- Ni2CuAl4 (R3m), (11-20) surface, 5.5 Å film: r2SCAN meta-GGA (remark: doubtful: the k-mesh, or the interpolation on it, may be too coarse) density of states within about 0.2 eV of the Fermi energy 0.567 states/eV per atom
- rhombohedral ZnNi2Co (11-20) surface (R-3m, no. 166), 5.0 Å thick film: DFT (PBEsol) density of states within about 0.2 eV of the Fermi energy 1.215 states/eV per atom, spin polarisation near the Fermi level -66.29 %, maximum site-projected spin moment 1.923 μB
- tetragonal RhCoBaGe2 (100) surface (I-4m2, no. 119), 6.1 Å thick film: DFT (PBEsol) density of states within about 0.2 eV of the Fermi energy 0.587 states/eV per atom
- orthorhombic Zr6C2O (010) surface (Pnnm, no. 58), 5.6 Å thick film: DFT (PBEsol) density of states within about 0.2 eV of the Fermi energy 1.060 states/eV per atom